Computed values

formula; space group; method; result
CaLa2Ni8Pt; R-3m; r2SCAN; "m(Ca) -0.04 Bohr magnetons; m(La) -0.07 Bohr magnetons"
SrEuSi2N4; I-4; r2SCAN; m(Eu) 6.76 Bohr magnetons
Cs3NaCd2F9; P-3m1; r2SCAN; m(Cd) 0.11 Bohr magnetons
VP3O9; P212121; r²SCAN+U; m(V) 1.56 Bohr magnetons
Zn2NiSeO6; C2/c; r²SCAN+U; m(Ni) 1.68 Bohr magnetons
Rb3Mn2I8; R-3m; r²SCAN+U+rVV10; m(Mn) 4.38 Bohr magnetons
NbPo2; R3m; r²SCAN+rVV10; m(Nb) 0.74 Bohr magnetons
La4CoO8; Cmmm; r²SCAN+U; m(Co) 0.94 Bohr magnetons
La4Ir2F; Fd-3m; r2SCAN; m(La) 0.03 Bohr magnetons
VMnIr2; P4/mmm; r2SCAN; "m(V) -1.10 Bohr magnetons; m(Mn) 3.15 Bohr magnetons; m(Ir) -0.04 Bohr magnetons"
Sc5Ag; P4/mmm; r2SCAN; m(Ag) 0.04 Bohr magnetons
NaNiRuF6; C2/m; r²SCAN+U; m(Ru) 0.64 Bohr magnetons
FePd2Cu; I4/mmm; r2SCAN; "m(Fe) 3.45 Bohr magnetons; m(Pd) 0.29 Bohr magnetons; m(Cu) 0.04 Bohr magnetons"
NiCr5S8; P-1; r2SCAN; m(Ni) -1.18 Bohr magnetons
Ba8Ni2Ag; C2/m; r2SCAN; m(Ni) 0.04 Bohr magnetons
LaYGe; I4/mmm; r2SCAN; "m(La) 0.25 Bohr magnetons; m(Y) 0.16 Bohr magnetons; m(Ge) -0.05 Bohr magnetons"